Calculated properties

Formula & Space group & Theory & Volume after relaxation with a machine-learning interatomic potential instead of DFT [Å³/atom] & E$_f$ (MLIP energy and geometry, not DFT-relaxed) [eV/atom] & ML-potential decomposition energy (negative if stable, structure relaxed by the potential and not by DFT) [meV atom⁻¹] \\
\hline
Cs$_2$VSe$_2$ & Ibam & a learned potential, on a structure that the potential relaxed and DFT didn't & 35.19 & -1.054 & 66 \\